Q: What does optB88-vdW//rev-vdW-DF2 give for the reaction Ru(C6H6)(tmm)(g) + 4 CH3CH(CH3)OH(g) → Ru(s) + 4 CH3C(CH3)O(g) + 5 C2H4(g) (tmm: trimethylenemethane) (remark: this method missed its lab check, putting depositions too far uphill)?
A: The reaction energy without zero-point or thermal corrections is 2.14 eV, the Gibbs free energy change at 200 °C for gaseous reactants and products each at 1 bar is -1.96 eV, the Gibbs free energy change at 300 °C for gaseous reactants and products each at 1 bar is -2.71 eV and the Gibbs free energy change at 400 °C for gaseous reactants and products each at 1 bar is -3.46 eV.

Q: What does scalar-relativistic Hartree-Fock give for the N–Tl pair (neutral atoms, isolated) (lowest electronic state found, relative to the separate atoms) (remark: not checked against measurements)?
A: The V(r = 0.2 Å) is 8916.8 eV, the V(r = 0.25 Å) is 5546.0 eV, the V(r = 0.3 Å) is 3613.3 eV, the V(r = 0.35 Å) is 2434.7 eV, the V(r = 0.4 Å) is 1704.4 eV and the V(r = 0.45 Å) is 1230.6 eV.

Q: What does r2SCAN give for Zn on Si's site next to interstitial F in diamond cubic Si (Fd-3m) (charge -1) (remark: such values missed their lab check; one k-point can split like atoms by about 0.3 eV; the frozen core may make Si's shifts 10 to 20% too large)?
A: The initial-state Si 2p core-level shift ΔEB with respect to the perfect crystal for the atom at 2.4 Å from the defect centre is -1.05 eV, the initial-state Si 2p core-level binding-energy shift relative to the perfect crystal (single atom 2.6 Å from the defect center, lower value of the 2 inequivalent sites at that distance) is -1.03 eV, the initial-state chemical shift of the silicon 2p binding energy, referenced to the perfect lattice, for the atom with the higher value of 2 distinct kinds lying 2.6 Å from the centre of the defect is 0.49 eV, the initial-state Si 2p core-level shift ΔEB with respect to the perfect crystal for the atom at 2.7 Å from the defect centre is -1.03 eV, the initial-state Si 2p core-level binding-energy shift relative to the perfect crystal, averaged over 2 atoms 3.7 Å from the defect center is -0.33 eV and the silicon 2p initial-state chemical shift in binding energy, referenced to the perfect lattice and averaged over the 2 atoms in the lower-valued of 2 distinct sets lying 3.8 Å from the centre of the defect is -0.29 eV.

Task: estimate the ωB97M-V//ωB97X-D3(BJ) result for gaseous SiF3(NHtBu) (name: (tert-butylamino)trifluorosilane) (remark: not checked against measurements).
Answer: ionisation energy (vertical) 9.83 eV and adiabatic ionization energy (AIE) 9.22 eV

Q: What does optB88-vdW//r2SCAN+rVV10 give for the reaction O-H* + Hf(NMe2)4 → O-Hf(NMe2)3* + HNMe2 (Hf(NMe2)4 = tetrakis(dimethylamido)hafnium) at a full inhibitor layer of trimethoxy(propyl)silane (bound by Si(nPr)(OMe)3 + H* → SiC5H13O2* + CH4O; 2.8 per nm²), less one molecule per cell, on a-SiO2 with a surface OH coverage of 4.1 per nm² (1.45 nm² cell) (remark: not checked against measurements; one patch of a glass that a learned potential made; the slab has a lower form)?
A: The saddle-point energy relative to the isolated reactants is -1.17 eV, the activation barrier from the adsorbed state is 0.07 eV, the reaction energy to the adsorbed products, relative to the separated reactants is -2.10 eV and the overall reaction energy, separated reactants to separated products is -1.31 eV.

Q: What does LDA + Kubo-Greenwood on PBEsol geometries give for randomly distributed substitutional P on Si sites in nickel disilicide (No. 225) (2.9 per 100 lattice sites, or 4% of the Si sites, atoms at rest, averaged over directions) (remark: not checked against measurements)?
A: The residual electrical resistivity is 14.9 uOhm cm and the ρ_res/c (c = defect concentration) is 5.1 μΩ cm per % of sites.

Q: What does ωB97M-V/C-PCM//B3LYP-D4 give for Si-Ge bond breaking by H2O in the water-solvated SiH(OH)2-GeH3 cluster model of SiGe (3 further explicit waters, in pure water, associative path) (remark: this method missed its lab check)?
A: The reactant-complex free energy at 25 °C, referenced to the free reactants is 10.5 kJ/mol, the free-energy difference at 25 °C (first intermediate, an adduct, minus separated reactants) is 55.1 kJ/mol, the Gibbs free energy change ΔG on going from the separated reactants to the second TS (Si–Ge scission) at 25 °C is 79.4 kJ/mol, the ΔG of the second intermediate vs. separated reactants (bond broken, new group bound to the center, 25 °C) is 75.1 kJ/mol, the Gibbs free energy of intermediate 3 (bond cleaved, new group on the central atom) relative to the separated reactants at 25 °C is 59.0 kJ/mol and the free energy of the product complex with respect to the isolated reactants at 25 °C is -86.6 kJ/mol.

Q: What does HSE06 give for a Cr dopant on an Al site (Cr_Al) in α-alumina (No. 167) (net spin 3 μB at charge 0 and 4 μB at charge -1) (remark: such energies were too low in their lab check)?
A: The photon energy of vertical emission on electron capture at charge 0, if radiative is 0.52 eV, the vertical defect-to-conduction-band transition energy, initial charge -1 is 3.80 eV, the vertical emission energy for radiative hole capture at charge state -1 is 4.31 eV and the vertical hole photoionization energy of the defect in charge state 0 is 7.60 eV.

Task: estimate the PBE0-D3(BJ)//ωB97X-D3(BJ) result for the dissociative attachment process e + SiH2FCl → Cl⁻ + SiH2F in the gas phase (remark: not checked against measurements).
Answer: thermochemical threshold at 0 K 1.27 eV

Task: estimate the rev-vdW-DF2 result for NMe3 adsorbed on bare NiSi(010), in the setting Pnma, whose b is the shortest axis (coverage 0.89 per nm², intact) (remark: not checked against measurements; the thin slab distorts).
Answer: adsorption energy E_ads (negative = exothermic) -1.35 eV

Task: estimate the HSE06 result for wurtzite AlN co-doped with Li (16.7% of cation sites) and Ta (16.7% of cation sites) (stress-free, one quasi-random Al32Li8Ta8N48 cell, single domain) (remark: the same calculation in r2SCAN+rVV10 missed its lab check; uncertain, as one strain is very soft).
Answer: d31 -10.9 pm/V and d15 -0.9 pm/V

Q: What does DLPNO-CCSD(T)/CBS//B3LYP-D4 plus ωB97M-V/SMD solvation give for the aqueous cleavage of the Si-O bond of SiF2-O in the ring SiF2O(SiH2O) (a cluster model of strained SiO2) by water (3 further explicit waters, in pure water, associative path) (remark: this method missed its lab check)?
A: The reactant-complex free energy at 25 °C, referenced to the free reactants is 27.4 kJ/mol, the free-energy difference at 25 °C (first intermediate, an adduct, minus separated reactants) is -24.3 kJ/mol, the G_rel of intermediate 2 (adduct, 25 °C, reference: reactants at infinite separation) is -30.5 kJ/mol and the free energy of the product complex with respect to the isolated reactants at 25 °C is -110.2 kJ/mol.